Formula, Symmetry, System, Theory, Remark, Result
step in which adsorbed AlH(CH3)2I and adsorbed TiI3 react to give adsorbed Ti(CH3)I3 and adsorbed AlH(CH3)I on Al-terminated Al3Ti(110), -, -, harmonic transition-state theory on r²SCAN+rVV10//rev-vdW-DF2, the same calculation in rev-vdW-DF2 missed its lab check on barriers; may include the slab's own magnetism, "log10 of the backward rate constant in s⁻¹ (300 °C, per site at unit coverages) 6.7"
clean Ru(0001), -, "Cl atom (bonded to 3 Ru of the surface; one of 3 alike) of reacted PCl3 (split into P (on Ru) and 3 × Cl (on Ru)), adsorbed at a surface density of 0.99 × 10¹⁴ per cm²", RPBE ΔSCF on r²SCAN+rVV10 geometries, "its lab check passed, but had no case like this; other products may be lower", "core-level Cl 2p3/2 binding energy (from the Fermi level, calibrated to one measured line) 198.87 eV"
low-density a-InGaZnO4 model with ρ = 5.24 g·cm⁻³, -, "In atom (neighbours O at 2.05, 2.07, 2.11, 2.15 and 2.17 Å; nearest metal Zn at 3.05 Å; 3.72 Å from the defect) at interstitial H (charge 0; as H on metal; nearest metals Zn at 1.8 Å, In at 2.7 Å, In at 3.0 Å, Zn at 3.4 Å and Zn at 3.5 Å)", r2SCAN, a learned potential made the glass; this form is never the stable one in HSE06, net s spin on the atom (in its PAW sphere) -0.001 electrons; net p spin on the atom (in its PAW sphere) -0.001 electrons; net d spin on the atom (in its PAW sphere) 0.001 electrons
clean (110)-oriented RuO2 surface, -, "reaction aniline → NHPh* + H* (by N-H scission), 1.18 nm² surface unit cell, gas-phase pressure of 10 Pa", transition-state theory on r²SCAN+rVV10, "this method missed its lab check on sticking probabilities; r2SCAN+rVV10's magnetism here may be an artefact; the product can fall back, so it assumes a further step that takes 1 s", "log10 of the net rate per site in s⁻¹, ignoring competing reactions (150 °C) -0.3; log10 of the net rate per site in s⁻¹, ignoring competing reactions (250 °C) -0.2; log10 of the net rate per site in s⁻¹, ignoring competing reactions (350 °C) -0.1; log10 of the net rate per site in s⁻¹, ignoring competing reactions (450 °C) -0.1"
a-Si3N4 with 4.3 NH2/nm² and 4.3 NH/nm², -, "reaction N-H* + HfCp(OMe)3 → N-Hf(OMe)3* + CpH (HfCp(OMe)3 = (cyclopentadienyl)trimethoxohafnium), 1.16 nm² surface unit cell, gas-phase pressure of 10 Pa", transition-state theory on r²SCAN+rVV10, this method missed its lab check on sticking probabilities; its edge-sharing tetrahedra may be unusually reactive; one patch of a glass that a learned potential made; the slab has a lower form; with estimated vibrations, "log10 of the net rate per site in s⁻¹, ignoring competing reactions (150 °C) -5.4; log10 of the net rate per site in s⁻¹, ignoring competing reactions (250 °C) -5.4; log10 of the net rate per site in s⁻¹, ignoring competing reactions (350 °C) -5.4; log10 of the net rate per site in s⁻¹, ignoring competing reactions (450 °C) -5.4"
porous organosilicate glass (SiCOH) with two methyl groups to three Si (modelled as Si27C18O45H54), -, "reaction Si-CH3 + HF → Si-F + CH4 of one molecule with one Si-CH3 bond, at one 1.84 Å bond picked for a low product, with the attacked Si bonded to 3 O and 1 C, and the leaving C to 3 H and 1 Si at angles of 109°, 111° and 113° to the bond, in the product", r²SCAN+rVV10, the glass is a bond-switching model, distance from the attacked Si to the molecule's F 1.59 Å
the reaction Rh(EtCp)(chd)(g) + 9/4 (CH3)3CNH2(g) → Rh(s) + 79/8 C2H4(g) + 9/4 HCN(g), -, "chd: 1,3-cyclohexadiene", ωB97M-V with measured sublimation enthalpies, this method missed its lab check, reaction enthalpy at 298 K 9.37 eV
ZrC, Fm-3m, H migration by the interstitial mechanism, r2SCAN, not checked against measurements, migration barrier for diffusion in three dimensions (without zero-point energy) 0.75 eV; migration barrier for diffusion in three dimensions (with zero-point energy) 0.59 eV
Si(100)-(2×1) surface with one NH2 and one H per dimer and all NH2 groups aligned on one side of the row, -, "reaction BuSH → SBu* + H* (by S-H scission, opening one of the surface's Si-Si bonds; BuSH = butanethiol), simulation cell cross-section 1.18 nm²", ωB97M-V//r²SCAN+rVV10, not checked against measurements, reaction energy (from the separated reactants to the adsorbed products) -1.01 eV
cubic Y2O3, Ia-3, "Ce on Y's site, on the 8a site with 6 O neighbours at a mean 2.28 Å", r²SCAN with HSE06 band edges, the carriers may be the host's own; a charge may not be stable; not checked against measurements, lowest stable charge -1 e
Pca2₁ ZrO2 with 3.12% Sc on cation sites and 1.56% Cl on anion sites, -, "cell and ions relaxed to zero stress, single Zr31ScO63Cl SQS cell", r2SCAN, not checked against measurements, Hill bulk modulus 194 GPa; Hill shear modulus 103 GPa
single As-for-Nb substitution in the uppermost atomic plane of Nb(110), -, -, rev-vdW-DF2, this method missed its lab check on pure metals, "substitution energy (As taken from gaseous AsH3 minus 3/2 H2, Nb returned to solid Nb) -2.73 eV; segregation energy (from the like site 4.6 Å deep, negative if this site is favored) -0.81 eV"